DFT results

With r2SCAN, we obtain for the (110) surface of BiMg2VO6 [Cmcm] (ending in MgO over 2 O, from the bulk band edges) an E$_{vac}$ − E$_{VBM}$ of 6.55 eV. With r2SCAN, we obtain for a (101)-oriented Cu2 Ga1 In1 Se4 surface [I$\bar{4}$] (terminated by Cu over Se, from the bulk band edges) an E$_{vac}$ − E$_{VBM}$ of 5.04 eV. With HSE06, we obtain for a (112)-oriented scheelite-type lanthanum orthoarsenate surface (terminated by O over O, O and O, from the bulk band edges) an E$_{vac}$ − E$_{VBM}$ of 8.28 eV. With r2SCAN+rVV10, we obtain for a (100)-oriented Se5 Sn1 Sr4 surface [I4] (terminated by SnSe over SrSe, from the bulk band edges) an E$_{vac}$ − E$_{VBM}$ of 4.76 eV.